According to BEEF-vdW, Cu4MnSc5 (space group P4/mmm) has a near-Fermi-level density of states (DOS, window half-width ≈ 0.2 eV) of 0.883 states/eV per atom, a spin polarisation near the Fermi level of -20.22 % and a largest local magnetic moment (spin contribution) of 3.141 μ_B. At the r2SCAN meta-GGA level, ordered Ta0.5Nb0.5Ge2(010) (space group C2/m) (10.1 Å film) shows a near-Fermi-level density of states (DOS, window half-width ≈ 0.2 eV) of 0.461 states/eV per atom. At the PBEsol+D3(BJ) level, neutral Si_{Ge} (6-fold site) in ordered Sn0.5Ge1.5SiN4 (space group C2/m) (28-atom cell, from the pure elements) (remark: doubtful: it includes the strain energy of another functional's geometry) shows an energy of formation of -2.45 eV. According to r2SCAN meta-GGA, a thin film exposing the (101) face of Cu2Pd3V (about 13 Å thick ({301} on the underlying tetragonal axes), with Zn for the outermost Cu) has a vacuum work function of 4.31 eV. According to DFT-LDA, a two-dimensional (2D) nanosheet of CaGe2P2 (space group R-3m) (2 layers) has a cleavage energy of 0.88 J/m^2. At the HSE06+D3(BJ) level, a sheet of Bi4Sb2S2Te7 (space group P1) (2 layers) shows a calculated energy band gap of 0.81 eV. At the r2SCAN meta-GGA level, Rh2As2TeSe (space group P21) (remark: doubtful) shows a harmonic average of the effective mass of holes over crystal directions of 0.316 m₀. According to HSE06 hybrid DFT, the (100) surface of Ir4CuGa3 (space group I4/mmm) (8.5 Å film) has a near-Fermi-level density of states (DOS, window half-width ≈ 0.2 eV) of 0.345 states/eV per atom. At the AM05 level, As_{P} in MgPSr3 (space group Pm-3m) (1 in 8) (remark: doubtful: it includes the strain energy of another functional's geometry) shows a substitution energy of 0.08 eV. According to DFT (PBEsol), neutral Zn_{Y} (next to 2 Se, 3 Te and 1 Zn) in Se3Te4Y8Zn (space group R-3m) (32-atom cell) has a near-Fermi-level density of states (DOS, window half-width ≈ 0.4 eV) of 0.438 states/eV per atom. According to HSE06 hybrid DFT, H4NiRb2(100) (space group I4/mmm) (11.7 Å film) has an ionization energy of 4.38 eV. At the SevenNet-0 (machine-learned potential) level, Ni3Rh(111) (space group Pm-3m) (6.2 Å film) shows a γ_surf of 1.66 J/m^2. At the HSE06 hybrid DFT level, the (001) surface of KHfO3 (space group C2/c) (8.3 Å film) shows an electron affinity of 1.86 eV. At the r2SCAN+SOC level, CaNRh(110) (space group P4/mmm) (10.1 Å film) shows a vacuum work function of 3.46 eV. According to MEAM (force field), Co2Fe5Ni5 (space group C2/m) has a volume per atom of 11.4 A^3/atom. According to WC, MnTiW2 (space group F-43m) has a near-Fermi-level density of states (DOS, window half-width ≈ 0.4 eV) of 0.664 states/eV per atom.